Calculated properties

We ran r2SCAN+rVV10 on the (001) surface plane of perovskite BaZrS₃ (space group Pnma) and found that its γ_surf is 0.8 J/m^2. When Ba₃Zr₂O₇ (space group I4/mmm) is calculated with an optimally tuned hybrid with spin-orbit coupling, the theoretical VBM–CBM gap is 5.3 eV. We ran DFT (r2SCAN) on Zr3C2S (space group P63/mmc) and found that its average interband ε2 from 800 to 2500 nm is 31.1, its average 700–1350 nm optical absorption per particle volume for a small spherical nanoparticle in water is 6.7 μm² per μm³ and its average 400–700 nm optical absorption per particle volume for a small spherical nanoparticle in water is 19.3 μm² per μm³. When the (101) surface plane of AgMg₂GaS₄ (space group I4̄2m) is calculated with DFT (r2SCAN), the γ_surf is 0.7 J/m^2. We ran DFT (r2SCAN) on MgPt3 (space group Pm-3m) and found that its mass per unit volume is 16.72 g cm⁻³, its energy above the convex hull of competing phases is -45 meV atom⁻¹, its cohesive energy of the solid is 5.30 eV atom⁻¹ and its D(EF) is 0.95 per eV per atom. We ran DFT (r2SCAN) on K2Pt3SnSe6 (space group P-3m1) and found that its V/N is 27 Å³/atom. When weberite Sr₂Sb₂O₇ is calculated with hybrid DFT (HSE06), the E_form is -2.2 eV atom⁻¹. We ran HSE06+D3 on hexagonal HgO and found that its theoretical smallest valence-to-conduction band separation at the same k-point is 2.86 eV, its mass per unit volume is 11.02 g cm⁻³ and its energy above the convex hull of competing phases is -269 meV atom⁻¹. When it is measured, the density is 11.14 g/cm³ (trigonal). When Bi₂AlSe₂BrCl₄ (space group P1̄) is calculated with AMSET (on r2SCAN's bands), the electron mobility in the photodiode is 23.2 cm²/(V s) and the photodiode hole mobility μh is 4.9 cm²/(V s). We ran r2SCAN+rVV10 on Sr₂Cu₂ZrS₅ (space group C2/m) and found that its E_form is -1.7 eV atom⁻¹. We ran DFT (r2SCAN) on the (001) surface plane of Ti₄Cd₃ (space group I4/mmm) and found that its E_vac − EF is 4.2 eV. When perovskite DyGaO₃ is calculated with full matrix elements in PBEsol, on HSE06's bands, the mobility of electrons from a full-matrix-element calculation is 120 cm²/(V s). When Cd₂HfO₄ (space group C2/m) (temperature: 300) is calculated with Boltzmann equation in the hybrid HSE06, the direction-averaged lattice thermal conductivity κ_lat at 300 K from the HSE06 phonon BTE is 6.96 W/m-K, the lattice thermal conductivity along the least conductive direction at 300 K (BTE, HSE06) is 3.57 W/m-K, the κph anisotropy ratio (max/min, 300 K, HSE06-BTE) is 2.74, the mean relative phonon linewidth at 300 K (BTE, HSE06) is 3.05 % and the wave-like tunneling fraction of κL at 300 K from the Boltzmann transport equation with HSE06 is 4.22 %. When Zr₃Cu₄Ge₄ (space group Immm) is calculated with DFT (r2SCAN), the E_form is -0.5 eV atom⁻¹. We ran Boltzmann equation in r2SCAN on ZnSeO₃ (space group Pnma) and found that its fraction of the phonon thermal conductivity carried by interband tunneling at 300 K (r2SCAN BTE) is 22.33 %, its κph anisotropy ratio (max/min, 300 K, r2SCAN-BTE) is 1.24, its 300 K lattice thermal conductivity (LTC) in the lowest-κ direction from r2SCAN Boltzmann transport calculations is 1.76 W/m-K, its mean relative spectral width of the phonon modes at 300 K from Boltzmann transport theory at the r²SCAN level is 4.79 % and its r2SCAN direction-averaged lattice thermal conductivity κL at 300 K is 1.99 W/m-K. We ran the Boltzmann equation for a metal (r2SCAN, scaled by Ziman's formula, with PBEsol's spin-orbit correction) on La3SbSe2 (space group Immm) and found that its r2SCAN Ziman electron-phonon resistivity at 77 K, SOC-corrected where applicable is 4.64 uOhm cm. When MnGaAl2 (space group P42/mnm) is calculated with DFT (r2SCAN), the total magnetic moment per atom is 0.0 μB/atom. We ran DFT (r2SCAN) on the (112̄0) surface plane of SrRh₁₂B₆ (space group R3̄m) and found that its γ_surf is 2.1 J/m^2. We ran DFT (PBEsol) on FeSb₄ (space group C2/m) (temperature: 300) and found that its four-phonon scattering fraction for heat-carrying phonons at 300 K (BTE, PBEsol) is 4.8 % and its mean free path at which the normalised cumulative κph reaches 0.5 at 300 K in PBEsol BTE calculations is 95.2 nm. When Sc₃Si₂ (space group P4/mbm) is calculated with r2SCAN+rVV10, the V/N is 19 Å³/atom. We ran derived from AMSET without the carriers' screening of phonons (r2SCAN's bands fitted to HSE06's, with spin-orbit coupling), and from the phonons' Boltzmann equation (r2SCAN+rVV10) on Hg₂Cd₂ZnTe₅ (space group I4̄m2) and found that its peak p-type ZT at 900 K with the lattice thermal conductivity scaled from 300 K is 1.74. We ran DFT (r2SCAN) on Hf₃ZrC₂ (space group R3̄m) and found that its mass per unit volume is 10.88 g cm⁻³, its energy above the convex hull of competing phases is 45 meV atom⁻¹, its cohesive energy of the solid is 7.44 eV atom⁻¹ and its D(EF) is 0.56 per eV per atom. When LiTbS₂ (space group R3̄m) is calculated with DFT (r2SCAN) (remark: 4f moments left out), the total magnetic moment per atom is 0.0 μB/atom. We ran r2SCAN+rVV10 on C₈N₂F₄ (space group P2₁2₁2₁) and found that its mass per unit volume is 1.89 g cm⁻³, its energy above the convex hull of competing phases is 406 meV atom⁻¹ and its cohesive energy of the solid is 5.67 eV atom⁻¹.